Simulation summary

According to DFT-PBEsol, Ru₃₅Ta₆₅ in the amorphous state (generated by melt quenching) (remark: a learned potential made the glass) has a shortest distance from Ru to the nearest Ru of 2.43 Å, a shortest distance from Ru to the nearest Ta of 2.38 Å and a shortest distance from Ta to the nearest Ta of 2.53 Å.